rVV10 predicts that antimony incorporated on the platinum sublattice in TiPtTe4 [P-3m1] (1 in every 4 substituted) has an electronic density of states near the Fermi level (within about 0.4 eV) of 0.583 states/eV per atom. DFT-HSE06 predicts that Sr substituting for Ca in CaPd3Au2 [P6/mmm] (1 in 6) has an electronic density of states near the Fermi level (within about 0.4 eV) of 0.342 states/eV per atom. DFT-r2SCAN gives the neutral tin vacancy (next to 3 Ge and 1 Sn) in Sn2Ge5C [Pm] (32-atom host supercell) an electronic density of states near the Fermi level (within about 0.4 eV) of 0.208 states/eV per atom. DFT-PBEsol predicts that the neutral silicon vacancy (site 1 of 3) in Ca2RhPt3Si4 [P-4m2] (40-atom host supercell) has an electronic density of states near the Fermi level (within about 0.4 eV) of 0.432 states/eV per atom.